Calculated properties

## Au6Pd (space group #123), point defect Cd_Au (10-fold site), 1 out of 24
r²SCAN+SOC results
DOS within ~0.4 eV of EF: 0.291 states/eV per atom